Ti4Pt4SnSi3 (P-43m)
functional: PBEsol
incompressibility: 172 GPa

Nb2Fe3Co (R-3m)
functional: HSE06
remark: doubtful
Hill shear modulus: 66.03 GPa
modulus of elasticity (Hill average): 173.2 GPa
C11: 194.9 GPa
C12: 105.5 GPa
C13: 130.4 GPa
C33: 299.9 GPa